Calculations on gaseous WCl5(py) (name: pentachloro(pyridine)tungsten) with ωB97X-D3(BJ) yield a min. W-Cl distance (centre to ligand) of 2.258 Å, a longest W(center)–Cl(ligand) distance of 2.324 Å, a W–N separation of 2.273 Å, a smallest ∠(Cl–W–Cl) of 90 deg, a ∠(Cl–W–Cl)_max of 178 deg and a min ∠Cl-W-N of 81 deg.

With ωB97X-D3(BJ), we obtain for gaseous WCl5(NEt2)⁺ (doublet, cation of: pentachloro(diethylamido)tungsten) (remark: the ion is at best metastable) a min. W-Cl distance (centre to ligand) of 2.206 Å, a longest W(center)–Cl(ligand) distance of 2.253 Å, a W–N separation of 2.218 Å, a smallest ∠(Cl–W–Cl) of 89 deg, a ∠(Cl–W–Cl)_max of 174 deg and a min ∠Cl-W-N of 81 deg.